tetragonal AgIr7 [P4/mmm, no. 123] ((110) biaxial strain, ε = -0.5%) was studied in HSE12s+SOC, where its near-Fermi-level density of states (DOS, window half-width ≈ 0.2 eV) equals 0.668 states/eV per atom, its ΔE vs. the undeformed cell equals 1.137 meV per atom and its mean in-plane normal stress in the tension-positive convention equals -2.657 GPa. Within HISS, hexagonal WNi3 [P63/mmc, no. 194] is found to have a near-Fermi-level density of states (DOS, window half-width ≈ 0.2 eV) of 0.462 states/eV per atom. Within r2SCAN+D3(BJ)-ATM, B19 MoRh is found to have a near-Fermi-level density of states (DOS, window half-width ≈ 0.2 eV) of 0.762 states/eV per atom and an average Fermi velocity of 5.297 10⁵ m/s. hexagonal Mg2ZrZn6 [P6/mmm, no. 191] was studied in PBEsol, where its near-Fermi-level density of states (DOS, window half-width ≈ 0.2 eV) equals 0.437 states/eV per atom, its Hill shear modulus equals 37.81 GPa, its Young's modulus (Voigt–Reuss–Hill average) equals 98.07 GPa, its elastic stiffness coefficient c11 equals 157.6 GPa, its elastic stiffness coefficient c12 equals 57.65 GPa and its elastic stiffness coefficient c13 equals 48.99 GPa. Within r²SCAN, rhombohedral BaSrPdGa [R3m, no. 160] (P = 6 GPa) is found to have a near-Fermi-level density of states (DOS, window half-width ≈ 0.2 eV) of 0.693 states/eV per atom and an average Fermi velocity of 3.507 10⁵ m/s. Within AM05, tetragonal Rb2MoCl4Br2 [I4/mmm, no. 139] is found to have a near-Fermi-level density of states (DOS, window half-width ≈ 0.2 eV) of 0.690 states/eV per atom, an electron spin polarization in an energy window around EF of 100 % and a largest on-site spin moment of 1.662 μB. Within HSE06, trigonal Cu2InSb2 [P-3m1, no. 164] (constrained to the Zn2InSb2 lattice) is found to have a near-Fermi-level density of states (DOS, window half-width ≈ 0.2 eV) of 0.400 states/eV per atom. tetragonal Mg2Rh4AlSi [P4/mmm, no. 123] was studied in r2SCAN+rVV10, where its near-Fermi-level density of states (DOS, window half-width ≈ 0.2 eV) equals 0.170 states/eV per atom.